Simulation summary

| crystal | system | functional | remark | Co 2p3/2 core-level binding energy relative to EF (calibrated against one experimental peak) [eV] |
|---|---|---|---|---|
| pristine Co(0001) | surface Co atom (bonded to H and 9 Co; level with the adsorbate-free surface's top heavy atom; one of 2 alike) beside reacted trisilylamine (split into H8NSi3 (on Co) and H (on Co)), coverage 1.19 per nm² | r²SCAN ΔSCF on r²SCAN+rVV10 geometries | its lab check passed, but had no case like this; its calibration, in a metal, may not carry over; other products may be lower; about the mean of a spin-split line | 778.34 |